{"formula": "L12 CuAu₃", "xc": "the RPA on formation and cohesion (on r2SCAN's orbitals)", "RPA formation energy [eV per atom]": -0.04, "RPA atomization energy per atom [eV per atom]": 3.32, "lab value": "CuAu3 (phase not stated): formation enthalpy -16.1 kJ/mol (298 K)"}
{"formula": "BiCo₂O₆", "sg": "P3̄1m", "xc": "the RPA on formation and cohesion (on r2SCAN's orbitals)", "remark": "from ferromagnetic hcp Co", "RPA formation energy [eV per atom]": -0.99}
{"formula": "SrRuSi₂", "sg": "P2₁/m", "xc": "the RPA on formation and cohesion (on r2SCAN's orbitals)", "RPA formation energy [eV per atom]": -0.53, "RPA atomization energy per atom [eV per atom]": 4.79}
{"formula": "Fe₁₁Co₅", "sg": "P4/mmm", "xc": "the RPA on formation and cohesion (on r2SCAN's orbitals)", "remark": "from ferromagnetic hcp Co", "RPA formation energy [eV per atom]": -0.05}
{"formula": "B1 neodymium antimonide", "xc": "the RPA on formation and cohesion (on r2SCAN's orbitals)", "RPA formation energy [eV per atom]": -1.19, "lab value": "formation enthalpy -58.8 kcal/mol (NaCl type)"}
{"formula": "TaBe", "sg": "Cmcm", "xc": "the RPA on formation and cohesion (on r2SCAN's orbitals)", "RPA formation energy [eV per atom]": -0.19, "RPA atomization energy per atom [eV per atom]": 5.82}
{"formula": "AlZr3N2", "sg": "P63/mmc", "xc": "the RPA on formation and cohesion (on r2SCAN's orbitals)", "remark": "from hcp Zr", "RPA formation energy [eV per atom]": -1.39}
{"formula": "Ba2Ag4Cd5", "sg": "Fmmm", "xc": "the RPA on formation and cohesion (on r2SCAN's orbitals)", "RPA formation energy [eV per atom]": -0.21, "RPA atomization energy per atom [eV per atom]": 1.99}
{"formula": "Sc₆TeSe₅", "sg": "P6̄m2", "xc": "the RPA on formation and cohesion (on r2SCAN's orbitals)", "RPA formation energy [eV per atom]": -1.68, "RPA atomization energy per atom [eV per atom]": 4.82}
{"formula": "V3C2", "sg": "Cmcm", "xc": "the RPA on formation and cohesion (on r2SCAN's orbitals)", "RPA formation energy [eV per atom]": -0.54}